First-principles data

| compound | space group | system | functional | remark | result |
|---|---|---|---|---|---|
| bare monoclinic ZrO2(-111) | - | F atom (bonded to Si, and to Zr of the surface; F-Si 1.80 Å, F-surface Zr 2.22 Å) of intact adsorbed SiF4, coverage 0.75 per nm² | r2SCAN+rVV10 | at best metastable, as a reacted form is lower | Δz above the uppermost heavy atom of the adsorbate-free surface 1.2 Å |
| entrance-channel complex of the gas-phase Ni(CO)3 + PH3 → NiH(PH2)(CO)3 oxidative addition | - | calculated as a singlet | ωB97X-V | - | distance between the P and H atoms whose bond is broken in the reaction 1.41 Å; phosphorus-hydrogen bond order from Mayer analysis for the bond that the reaction breaks 0.95; Ni–P separation for the bond created by the reaction 2.21 Å; Ni–P Mayer BO (bond made in the reaction) 0.70; Ni–H separation for the bond created by the reaction 3.17 Å; Ni–H Mayer BO (bond made in the reaction) 0.00 |
| amorphous 5:1:6 indium-gallium-zinc oxide | - | O atom (bonded to 1 In and 3 Zn; to 1 In and 2 Zn without the defect; 2.71 Å from the defect) at interstitial H (charge -1; as a hydroxyl; nearest metals Zn at 2.3 Å, Zn at 2.4 Å, Zn at 2.5 Å, In at 2.5 Å and Zn at 2.8 Å) | DFT (r2SCAN) | not checked against measurements; a learned potential made the glass; it may ionize in a larger cell; metals trap two of the electrons, and in HSE06 such forms are almost never as stable as charge +1; without the cell's charged background, about 0.2 eV higher per unit of positive charge; with the core hole its sign may differ | initial-state O 1s core-level binding energy shift relative to the O average in the defect-free film -0.37 eV; initial-state O 1s core-level shift (CLS) from the same atom's binding energy in the pristine structure -0.16 eV |
| gaseous SiClBr2 | - | name: dibromochlorosilyl radical | G0W0@ωB97X-D3(BJ)//ωB97X-D3(BJ) | not checked against measurements | EB of occupied level 1 (numbered from the HOMO, degenerate levels grouped) 9.1 eV; EB of occupied level 2 (numbered from the HOMO, degenerate levels grouped) 11.1 eV; EB of occupied level 3 (numbered from the HOMO, degenerate levels grouped) 11.3 eV; EB of occupied level 4 (numbered from the HOMO, degenerate levels grouped) 11.6 eV; EB of occupied level 5 (numbered from the HOMO, degenerate levels grouped) 11.9 eV; EB of occupied level 6 (numbered from the HOMO, degenerate levels grouped) 12.2 eV |
| NH2NH adsorbed on Mo(110) precovered with 1.1 C6H6 per nm² | - | 1.75 nm² cell | r2SCAN+rVV10//rev-vdW-DF2 | the same calculation in rev-vdW-DF2 missed its lab check on clean surfaces; the clean surface's cell may differ in width | weakening of adsorption relative to the clean surface (positive if weaker) 0.11 eV |
| RhSi | Pnma | Cl trapped at a vacancy of Si | r2SCAN+rVV10 on rescaled r2SCAN geometries | not checked against measurements | common logarithm of the vacancy content per matrix atom that puts half of the Cl in Cl–vacancy complexes at 100 °C -71.3; common logarithm of the vacancy content per matrix atom that puts half of the Cl in Cl–vacancy complexes at 400 °C -39.6; common logarithm of the vacancy content per matrix atom that puts half of the Cl in Cl–vacancy complexes at 800 °C -24.9 |
| α-quartz SiO2 | P3221 | Tc on Si's site, charge +1, spin 1, about C2 symmetry, nucleus: O with 1 Si at 1.67 Å and 1 Tc at 1.80 Å, 1.8 Å from the atom with the most spin, mean of 2 alike | hybrid DFT (HSE06) | - | principal component of A(¹⁷O) with the smallest absolute value 7.43 MHz; ¹⁷O HFC principal value Aii (second largest in magnitude) -10.3 MHz; principal component of A(¹⁷O) with the largest absolute value -18.4 MHz; A_iso^core(¹⁷O) 9.91 MHz |
| the gas-phase dissociative electron attachment e⁻ + GeMe2(tBu) → GeMe(tBu)⁻ + CH3 | - | - | CCSD(T)//ωB97X-D3(BJ) | not checked against measurements | 0 K thermochemical threshold energy 1.40 eV |
| (001)-(2×1) surface of Ge, clean away from the reaction site | - | reaction CH(CH3)2* → H* + C3H6(g) (β-hydride elimination; the group's β H atom goes to a surface Ge atom that is two bonds from its site) at the two atoms of one dimer (Ge-CH(CH3)2 and Ge-H), 2.56 nm² supercell | RPBE//r2SCAN+rVV10 | not checked against measurements | forward activation energy 1.76 eV; Ea,rev (from adsorbed products) 0.64 eV; effective energy barrier including the desorption step (largest climb from any state to any later state) 1.76 eV |
| cubic Y2O3 | - | Y-site Zr neighboring the H interstitial (Zr(Y)–H(i)), charge -1, spin 1/2, on the Y site with 6 O at a mean 2.28 Å, about C1 symmetry, nucleus: Zr with 6 O at 2.15 to 2.26 Å, part of the defect and with the most spin | PBEsol on HSE06 geometries | - | spin-up minus spin-down electron count in the atom's Voronoi cell 0.361 electrons |
| the reaction Ni(CO)* → Ni* + CO* on Ni-terminated δ-Ni2Si(100) (axes b < a < c) precovered with 15.3 Si per nm² | - | 1.05 nm² cell | r2SCAN+rVV10//rev-vdW-DF2 | this method puts whole depositions too far uphill; the surface itself rearranges | reaction energy for separately adsorbed reactants and products 0.76 eV |
| La,Mo co-doped antipolar orthorhombic Pbca ZrO2 with 12.5% La and 6.25% Mo on the cation sites | - | zero external stress, random alloy modelled by one Zr26La4Mo2O64 SQS | r2SCAN+rVV10 | not checked against measurements | shortest pseudocubic lattice parameter 5.117 Å; intermediate edge length of the pseudocubic cell 5.154 Å; longest pseudocubic lattice constant 5.320 Å |
| gaseous triplet RuH3(NH2)(PF3)3 | - | - | ωB97X-D3(BJ) | a species has a lower, rearranged form; a species is a high-lying triplet, not what would really form | magnitude of the dipole moment 3.08 D |
| orthorhombic Ta3N5 | - | Ta-site Rh (Rh(Ta)), 8f Wyckoff site, 6 N neighbours, mean distance 2.09 Å | G0W0 from r2SCAN + r2SCAN relaxation energies | less sure for a partly filled d or f shell; not converged with the cell's size; not checked against measurements | transition level ε(-/2-) measured from the VBM 1.08 eV |
| gaseous Se(NMe2)2 | - | name: bis(dimethylamido)selenium | G0W0@ωB97X-D3(BJ)//ωB97X-D3(BJ) | - | EB of occupied level 7 (numbered from the HOMO, degenerate levels grouped) 14.2 eV; EB of occupied level 8 (numbered from the HOMO, degenerate levels grouped) 15.2 eV; EB of occupied level 9 (numbered from the HOMO, degenerate levels grouped) 15.2 eV; EB of occupied level 10 (numbered from the HOMO, degenerate levels grouped) 15.6 eV; EB of occupied level 11 (numbered from the HOMO, degenerate levels grouped) 15.9 eV; EB of occupied level 12 (numbered from the HOMO, degenerate levels grouped) 16.3 eV |
| bare Si(100), with buckled dimers (p(2×2)) | - | C atom (bonded to N and 3 C) of intact adsorbed Ta(NtBu)(NEt2)3, coverage 0.42 per nm² | PBEsol ΔSCF on r2SCAN+rVV10 geometries | not checked against measurements; at best metastable, as a reacted form is lower | core-level C 1s binding-energy shift (relative to C bonded to N and 3 C in gaseous Ta(NtBu)(NEt2)3) 0.40 eV |
| InN(10-10) surface without adsorbates | - | reaction N2H4(g) → N2H3* + H* (dissociative adsorption; N2H3 goes to the In atom and H to the N atom) at two top atoms that face each other across a trough (bare In and bare N), 1.61 nm² supercell | r2SCAN+rVV10 | - | TS distance between the N and In atoms that become bonded 2.29 Å; TS distance between the H and N atoms that become bonded 1.37 Å; d(N–H) at the TS (bond cleaved) 1.27 Å; lower bound on the imaginary frequency of the transition state 1141 1/cm |
| amorphous 2:1:1 indium-gallium-zinc oxide | - | O atom (bonded to 2 In, 1 Ga and 1 Zn; 2.77 Å from the defect) at an O vacancy with one H 2.1 Å away (charge -1; as H on metal; the missing O was bonded to 2 Ga and 1 Zn; the metals nearest to the vacant site are Ga at 1.6 Å, Zn at 1.9 Å, Ga at 1.9 Å, Ga at 2.7 Å and Zn at 3.4 Å) | DFT (r2SCAN) | not checked against measurements; a learned potential made the glass; it may ionize in a larger cell; metals trap two of the electrons, and in HSE06 such forms are almost never as stable as charge +1; without the cell's charged background, about 0.2 eV higher per unit of positive charge; with the core hole its sign may differ | initial-state O 1s core-level binding energy shift relative to the O average in the defect-free film -0.06 eV; initial-state O 1s core-level shift (CLS) from the same atom's binding energy in the pristine structure -0.18 eV |
| vapor-phase conversion of HfF4 to Hf(CH3CH(CH3)O)F3 by protonolysis with CH3CH(CH3)OH (byproduct HF) | - | - | transition-state theory with Eckart tunneling on ωB97M-V//ωB97X-D3(BJ) | this method missed its lab check on rates; overstated, as the saddle lies below the reactants | log10 per-collision reaction probability (HPL, 100 °C) -4.2; log10 per-collision reaction probability (HPL, 200 °C) -4.3; log10 per-collision reaction probability (HPL, 300 °C) -4.5; log10 per-collision reaction probability (HPL, 400 °C) -4.7 |
| GB diffusion of Mo in the Σ5 (210)[001] symmetric tilt GB of fcc Rh | - | - | DFT (PBEsol) | the same calculation in r2SCAN missed its lab check | activation energy for migration of the Mo–vacancy pair on Rh sites along [001] 1.35 eV; activation energy for migration of the Mo–vacancy pair on Rh sites along [1-20] 1.67 eV; migration energy of the Mo interstitial or interstitialcy along [001] 1.09 eV; migration energy of the Mo interstitial or interstitialcy along [1-20] 1.37 eV |
| amorphous oxide of Ga and Zn in the atomic ratio 2:1 | - | O atom (bonded to 2 Ga and 1 Zn at 1.81 to 2.08 Å), defect-free, melt-quenched sample 3 | HSE06 on r2SCAN geometries | such values missed their lab check; a learned potential made the glass | electric quadrupole coupling constant C_Q of the O-17 nucleus 3.40 MHz |
| m-HfO2 | - | Hf-site Ir (Ir(Hf)), charge -2, spin 1/2, about C1 symmetry, nucleus: Ir with 4 O at 1.93 to 2.08 Å and 1 Hf at 2.85 Å, part of the defect and with the most spin | PBEsol on HSE06 geometries | this charge is never the stable one | spin-up minus spin-down electron count in the atom's Voronoi cell 0.758 electrons |
| antipolar orthorhombic (Pbca) HfO2 with N on 1.56% of the anion sites and H on 1.56% of the anion sites | - | fully relaxed Hf32O62NH supercell | HSE06 on r2SCAN+rVV10 geometries | not checked against measurements | relative energy (polar Pca2_1 phase = 0) -12.4 meV per formula unit |
| clean Cu(111) dosed with 9.1 Cl atoms per nm² | - | one impact of a neutral 15 eV Ar atom, incident along the normal, aimed at a point 0.1 Å from the highest atom, which is Cl, on a line that passes 0.11 Å from Cl 1.6 Å above the top and 1.10 Å from Cu 0.4 Å below the top, slab at 0 K, depths below the host's highest atom, negative above it | r2SCAN molecular dynamics | one trajectory, not a mean | instantaneous projectile kinetic energy (t = 92 fs) 1.01 eV; instantaneous projectile kinetic energy (t = 118.8 fs) 1.06 eV |
| hydroxylated wurtzite ZnO(0001) (5.6 bridging OH/nm²) | - | F atom (bonded to Mo; accepting an H bond from O; one of 5 alike) of intact adsorbed MoF6, adsorbate coverage of 0.92 per nm² | r2SCAN ΔSCF on r2SCAN+rVV10 geometries | its lab check passed, but had no case like this; the slab has an unscreened polarization field; partly dissociated, with a bond stretched by over 18%; the slab's own field lowers the top's lines by roughly 0.2 eV against the substrate's; a bond of the surface opens | BE(F 1s) relative to E_vac of the surface prior to adsorption (single-line experimental calibration) 687.69 eV |
| bare Al(111) surface | - | surface Al atom (bonded to 9 Al, and to Si of the adsorbate; 0.2 Å above the adsorbate-free surface's top heavy atom) beside the adsorbed product of the step SiH3(NiPr2) → SiH3* + NiPr2*, adsorbate coverage of 0.91 per nm² | r2SCAN+rVV10 | the product may have lower forms | shortest Al–Al bond 2.84 Å; length of the longest aluminum–aluminum bond 2.98 Å; substrate–adsorbate bond distance d(Al–Si) 2.49 Å |
| Ga2O3 in the amorphous phase | - | Ga atom (bonded to 5 O at 1.87 to 2.25 Å), defect-free, melt-quenched sample 5 | DFT (r2SCAN) | such values missed their lab check; a learned potential made the glass | ⁷¹Ga quadrupolar coupling constant C_Q -15.3 MHz; η (EFG) 0.74 |
| hexagonal La2O3 | - | La-site Sr neighboring an O vacancy defect (Sr(La)–Vac(O)), charge +1, on the O site with 4 La at 2.37 to 2.45 Å, atom: O with 6 La at 2.51 to 2.83 Å, 5.0 Å from the defect | HSE06 ΔSCF on r2SCAN geometries | such values missed their lab check | ΔEB(O 1s) relative to the same site in the perfect lattice 0.26 eV; O 1s core-level binding energy shift relative to the average over O sites in the perfect crystal 0.00 eV |
| splitting of surface-bound MoBr4 into adsorbed MoBr3 and one bromine adatom on the silicon-terminated (112) face of tetragonal MoSi2 precovered with 5.6 iodine atoms per square nanometer | - | supercell area of 1.24 nm² | RPBE//rev-vdW-DF2 | the surface itself rearranges; the layer rearranges into a higher form than its reference, and a lower one may exist; the search may have missed a lower arrangement of the layer; the reactant is unbound in this method, so this means little | energy barrier for the surface reaction from the adsorbed initial state 0.92 eV |
| amorphous oxide of In and Ga in the atomic ratio 3:1 | - | O atom (bonded to 4 In; 3.90 Å from the defect) at interstitial H (charge -1; as a hydroxyl; nearest metals In at 2.5 Å, In at 2.5 Å, In at 2.6 Å, In at 2.8 Å and In at 3.2 Å) | LAK on r2SCAN geometries | such values missed their lab check; a learned potential made the glass; metals trap two of the electrons, and in HSE06 such forms are almost never as stable as charge +1; includes a lasting rearrangement of the glass | electric quadrupole coupling constant C_Q of the O-17 nucleus 1.86 MHz |
| As2Se3 glass | - | reaction As-Se + HF → As-F + H-Se of one molecule with one As-Se bond, single 2.49 Å bond picked for low TS energy, attacked As 3-fold coordinated by Se, leaving Se 2-fold coordinated by As, bond angle at that Se 90° | r2SCAN+rVV10 | a learned potential made the glass | ZPE(pre-reaction complex) − ZPE(free molecule) − ZPE(empty glass) 0.05 eV; zero-point energy correction to the transition-state energy relative to the free gas and the empty glass -0.06 eV; ZPE correction to ΔE_rxn (relative to the separated gas molecule and glass) -0.01 eV |
| amorphous 2:3:1 indium-gallium-zinc oxide | - | Zn atom (bonded to 4 O and 1 H; to 5 O without the defect; 1.77 Å from the defect) at interstitial H (charge -1; as H on metal; nearest metals Zn at 1.6 Å, Zn at 1.8 Å, In at 2.6 Å, Ga at 3.1 Å and Ga at 3.4 Å) | DFT (r2SCAN) | not checked against measurements; a learned potential made the glass; usually not the lowest form at this charge; includes a lasting rearrangement of the glass; without the cell's charged background, about 0.2 eV higher per unit of positive charge; with the core hole its sign may differ | initial-state Zn 1s core-level binding energy shift relative to the Zn average in the defect-free film 0.52 eV; initial-state Zn 1s core-level shift (CLS) from the same atom's binding energy in the pristine structure 0.52 eV |